First-principles data

crystal & symmetry & system & experimental value & functional & remark & ionization potential [eV] \\
\hline
Sb2Se2Te & R3m & sheet, 1 layer & - & r2SCAN+D3(BJ) & doubtful & 5.59 \\
chalcopyrite AgInSe2 & I-42d & (110) facet, 6.4 Å film & - & LDA & - & 5.72 \\
As4P3I3 & Cm & two-dimensional (2D) nanosheet, 1 layer & - & PBE+D4 & doubtful & 5.24 \\
ZnGeN2 & R3m & (11-20) facet, 9.7 Å film & - & PBE & - & 5.35 \\
Sn6TeSSe10 & - & two-dimensional (2D) nanosheet & - & PBEsol & doubtful & 5.81 \\
BN & Fmm2 & two-dimensional (2D) nanosheet, 3 layers & - & rev-vdW-DF2 & - & 5.88 \\
chalcopyrite AgGaS2 & I-42d & (110) surface, 4.1 Å film & - & r2SCAN+D4 & - & 6.53 \\
Mo2SeSTe2 & - & two-dimensional (2D) nanosheet & - & LDA & doubtful & 5.93 \\
MgCdS2 & P3m1 & (11-20) facet, 10.2 Å film & - & PBE & - & 6.29 \\
InGa2Sb3 & I-4m2 & (100) facet, 8.8 Å film & - & PBEsol & - & 4.50 \\
ScLuO3 & - & film with its surfaces parallel to the (001) planes, about 12 Å thick (on the ordered crystal's own axes), with Se for the outermost O & - & rVV10 & - & 5.02 \\
GaAl2As3 & Imm2 & (010) facet, 12.1 Å film & - & PBE & - & 5.15 \\
In2AlP2As & P3m1 & (11-20) facet, 6.2 Å film & - & PBE & - & 5.32 \\
MgGeN2 & P3m1 & (11-20) facet, 4.8 Å film & - & PBEsol & - & 5.25 \\
rock salt ZnO & Fm-3m & (001) facet, 17.1 Å film & ZnO (P63mc): ionisation energy 7.82 eV (photoemission threshold) & HSE06@PBE & - & 6.54 \\
Sc2GaAlN4 & P3m1 & (11-20) facet, 5.0 Å film & - & PBE & - & 4.14 \\
MgCdZnTe3 & P3m1 & (11-20) surface, 4.5 Å film & - & WC & - & 5.69 \\
MgZn3O4 & Cm & (010) surface, 8.1 Å film & - & r²SCAN & - & 6.08 \\
Al2O3 & R3m & (11-20) surface, 9.1 Å film & - & PBEsol & - & 6.72 \\
Al2AsSb & R3m & (11-20) facet, 10.4 Å film & - & WC & - & 4.88 \\
Cd3SeTe2 & Imm2 & (010) facet, 6.9 Å film & - & HSE06@PBE & - & 5.91 \\
MgHf2O5 & Cmcm & (001) facet, 5.2 Å film & - & rSCAN & - & 5.76 \\
rock-salt PbTe & Fm-3m & (001) surface, 9.6 Å film & PbTe (Fm-3m): ionisation energy 5 eV (photoemission threshold) & PBE & - & 4.66 \\
AlN & F-43m & (110) surface, 13.9 Å film & AlN (P63mc): ionisation energy 9.5 eV (air-exposed epitaxial film, unchanged after sputter and anneal, synchrotron ARUPS) & PBEsol & - & 5.69 \\